DFT results

finite-field PBEsol run on OH-terminated amorphous SiO2 (4.1 OH nm⁻²), those unreacted O-H bonds that were held in place (4 per cell) around the step O-H* + SiPh(OMe)3 → O-SiPh(OMe)2* + MeOH, slab model with a cell area of 1.5 nm² (remark: not checked against measurements; one small patch, and a learned potential made the glass; each bond is taken as a local mode) finished: total IR intensity of their stretching modes before the reaction step (electric field normal to the surface) = 33 km/mol
finite-field PBEsol run on hydroxylated monoclinic HfO2(-111) with terminal and bridging OH densities of 2.3 and 2.3 nm⁻² respectively, those unreacted O-H bonds that were held in place (3 per cell) around the step O-H* + HfCl4 → O-HfCl3* + HCl, slab model with a cell area of 1.3 nm² (remark: not checked against measurements; each bond is taken as a local mode) finished: total IR intensity of their stretching modes before the reaction step (electric field normal to the surface) = 62 km/mol